Computed values

compound  symmetry  case  theory  nearest-neighbour Ir–Te distance, charge state 0 [Å]  distance of the Ir atom from the lattice site, charge 0 [Å]
rhombohedral Bi2Te3  R-3m  Ir on Bi's site  r2SCAN+rVV10  2.70  0.31